Calculations on trigonal SnAlO₃ (space group P3̄1m, #162) with HSE06 yield a calculated smallest direct band-gap energy E_g,dir of 3.47 eV.